Calculations on ordered W0.5Mo0.5Pt2 [#123] (+2.4% uniaxial strain along [001], other dimensions held) with DFT (PBEsol) yield a lowest optical phonon at the zone centre (negative if imaginary) of 38.85 cm⁻¹. With SevenNet-l3i5 (machine-learned potential), we obtain for LaInSe2 [#160] a lowest optical phonon at the zone centre (negative if imaginary) of 10.17 cm⁻¹. With r2SCAN+D3(BJ), we obtain for ZrSe2I2 [#12] (+2% biaxial strain in the (001) plane, other dimensions held) a lowest optical phonon at the zone centre (negative if imaginary) of 42.41 cm⁻¹. With DFT (r2SCAN), we obtain for B2NP [#31] (-1.5% uniaxial strain along [010]) a lowest optical phonon at the zone centre (negative if imaginary) of 239.3 cm⁻¹, a mean lattice thermal conductivity at 300 K of 54.00 W/(m K) and a mean lattice thermal conductivity at 300 K with a single isotope of each element of 56.70 W/(m K).